Simulation summary

We ran HSE06 hybrid DFT on BaTaNbO6 [Cm, no. 8] (+1.5% axial strain in the [001] direction) and found that its calculated smallest valence-to-conduction band gap at the same k-point is 5.312 eV.